Computed values

According to PBE0-D3(BJ)//ωB97X-D3(BJ), the reaction Co(CO)<sub>3</sub>(g) → Co(CO)<sub>2</sub>(g) + CO(g) (remark: not checked against measurements; the double hybrid and the other functionals disagree) has a bond strength (BDE, 0 K) of 1.42 eV.
According to PBE0-D3(BJ)//ωB97X-D3(BJ), gaseous CHClBr (name: bromochloromethyl radical) (remark: not checked against measurements) has a vertical ionization energy of 8.51 eV, a VEA of 0.38 eV, an adiabatic electron affinity of 1.36 eV and an anion vertical detachment energy of 2.46 eV.
At the HSE06-D3(BJ)//r2SCAN+rVV10 level, the reaction [C2H3O2]* + HfCl4 → Cl* + [C2H3O2]HfCl3 at a full inhibitor layer of acetic acid (bound by AcOH + OH* → C2H3O2* + H2O; 3.4 per nm²) on a-WO<sub>3</sub> with 4.1 OH/nm² (W native oxide model) (lateral cell area: 1.46 nm²) (remark: not checked against measurements; an unconfirmed saddle; one patch of a glass that a learned potential made) shows a transition-state energy relative to the separated reactants of 0.69 eV and an activation energy from the adsorbed state of 2.15 eV.
According to binary-encounter-Bethe (BEB) theory on Hartree-Fock orbitals with an ωB97M-V threshold, gaseous Ga(SiH3) (name: (silyl)gallium) (remark: not checked against measurements) has a total cross section for ionization by electron impact at 8 eV of 0.107 Å², a total cross section for ionization by electron impact at 10 eV of 0.841 Å², a total cross section for ionization by electron impact at 12 eV of 1.48 Å², a total cross section for ionization by electron impact at 15 eV of 2.89 Å², a total cross section for ionization by electron impact at 20 eV of 5.00 Å² and a total cross section for ionization by electron impact at 30 eV of 7.39 Å².
At the a collision-limit estimate on PBE0-D3(BJ) with Lindemann falloff level, the gas-phase reaction CHCCHCCCHCHO → CHCCHCCCH + HCO (remark: not checked against measurements) shows a common logarithm of an upper bound to k in s⁻¹ at 300 °C, N<sub>2</sub> bath gas at 100 Pa of -10.8.
At the scalar-relativistic Hartree-Fock level, a single gas-phase pair of neutral Cl and Cd atoms (for the lowest-energy unrestricted determinant found) (remark: unlike r2SCAN's) shows a net number of unpaired electrons at 0.4 Å of 3.
At the r2SCAN level, HfIr<sub>3</sub>B<sub>4</sub> in No. 176 (r2SCAN lattice parameters and atomic positions) shows a ballistic conductance per unit area across the (0001) plane of 0.515 ×10¹⁵ S/m², a ballistic conductance per unit area across the (10-10) plane of 0.288 ×10¹⁵ S/m², a ballistic conductance per unit area across the (11-20) plane of 0.287 ×10¹⁵ S/m² and a ballistic conductance per unit area across the (10-11) plane of 0.476 ×10¹⁵ S/m².
At the HSE06 (partly with r2SCAN force constants) + T-matrix and Boltzmann transport level, C at an interstitial site (C<sub>i</sub>) in c-BP (q = +1, 1 unpaired spin, defect density 1e20 cm⁻³, without phonon-carrier scattering) (remark: the same calculation in r2SCAN missed its lab check on dopants that give free carriers; leaves out scattering by the defect's spin or reorientation; from a small supercell, whose images affect the defect strongly) shows a reduction in lattice thermal conductivity at room temperature of 62 % and an increase in thermal resistivity at room temperature of 3.1 m K/kW.
According to ωB97M(2)//PBE0-D3(BJ), the gas-phase reaction SiI4 + H2S → SiI3(SH) + HI (remark: not checked against measurements; the barrier from the reactants' complex may be much higher) has a ΔH‡ (298 K), one step, relative to separated reactants of 141.6 kJ/mol.
According to r2SCAN, a Si dangling bond (backed by two Si and one Ge) with added F near the interface of HfO2/SiO2 on Si0.5Ge0.5(001) strained to Si (Si<sub>0.5</sub>Ge<sub>0.5</sub> side, 0.6 Å from interface 1, i.e. the upper (001) face of Si<sub>0.5</sub>Ge<sub>0.5</sub> meeting SiO<sub>2</sub>) (remark: one site in one model; the site was built around H, so may be tight; a lower structure may be missing; not checked against measurements) has a binding energy (positive if bound) relative to interstitial F 6.6 Å into the Si0.5Ge0.5 (Fermi level at the VBM of Si0.5Ge0.5) of 2.89 eV, a binding energy (positive if bound) relative to interstitial F 6.6 Å into the Si0.5Ge0.5 (Fermi level at mid-gap of Si0.5Ge0.5) of 2.79 eV and a binding energy (positive if bound) relative to interstitial F 6.6 Å into the Si0.5Ge0.5 (Fermi level at the CBM of Si0.5Ge0.5) of 2.37 eV.
At the LAK on r2SCAN geometries level, an O atom (bonded to 1 Ga and 2 Zn; 3.24 Å from the defect) at an O vacancy (charge +2; the missing O was bonded to 1 In, 1 Ga and 1 Zn; nearest metals Zn at 2.0 Å, In at 2.3 Å, Ga at 2.9 Å, Zn at 3.2 Å and Ga at 3.3 Å) in low-density a-InGaZnO<sub>4</sub> (ρ = 4.75 g/cm³) (remark: such values missed their lab check; a learned potential made the glass) shows an oxygen-17 quadrupolar coupling C_Q of 4.32 MHz.
At the r2SCAN on HSE06 geometries level, the N-N pair (N<sub>i</sub>–N<sub>i</sub>) in monoclinic HfO<sub>2</sub> (charge +1, spin 1/2, about C1 symmetry, nucleus: Hf with 7 O at 2.08 to 2.30 Å and 1 N at 2.39 Å, 3.27 Å from the atom with the most spin) (remark: this charge is never the stable one; the isotropic part lacks core polarization) shows an isotropic component of the ¹⁷⁷Hf hyperfine tensor of -6.82 MHz and an axial part (A∥ − A<sub>iso</sub>)/2 of the ¹⁷⁷Hf hyperfine tensor of 1.31 MHz.